Calculated properties

Q: What does r2SCAN+rVV10 give for an orthorhombic (Pca2_1) Hf$_{0.5}$Zr$_{0.5}$O$_2$(001) ferroelectric capacitor with Ag(110) electrodes at zero bias (8 cation planes, ordered alloy film, fcc Ag strained in-plane to the film, monodomain with abrupt interfaces, P from cubic fluorite, interface where P ends (points into the electrode)) (remark: not checked against measurements; the electrode is strained by up to 6.8%; an electrode reconstructed)?
A: The areal density of O(film)–Ag(electrode) contacts is 3.8 per nm², the minimum distance between O in the film and Ag in the electrode is 2.36 Å, the average contact length d$_{avg}$ from oxygen in the film to silver in the electrode is 2.40 Å, the areal density of Zr(film)–Ag(electrode) contacts is 13.9 per nm², the minimum distance between Zr in the film and Ag in the electrode is 2.93 Å and the average contact length d$_{avg}$ from zirconium in the film to silver in the electrode is 3.42 Å.